Calculated properties

DD-PBE0 on HSE06 geometries predicts that Na on Sr's site next to Na on Sr's site in tetragonal SrTiO3 [I4/mcm] (charge -1, spin 1/2, about C1 symmetry, nucleus: Sr with 12 O at 2.63 to 2.92 Å, 2.92 Å from the atom with the most spin) (remark: this charge is never the stable one; some of the distortion may be the host's own; the isotropic part lacks core polarization) has a ⁸⁷Sr Fermi contact constant a of 3.39 MHz and an axial hyperfine constant b(⁸⁷Sr) (with A∥ = a + 2b) of -0.13 MHz.